compound; space group; theory; result
Pr2Cr3Co14 intermetallic; R-3m; DFT-r2SCAN; "average Pr Bader charge 1.48 e; average Cr Bader charge 0.51 e; average Co Bader charge -0.32 e"
barium bismuth oxide Ba3Bi4O12; Im-3m; DFT-r2SCAN; "average Ba Bader charge 1.61 e; average Bi Bader charge 2.44 e; average O Bader charge -1.22 e"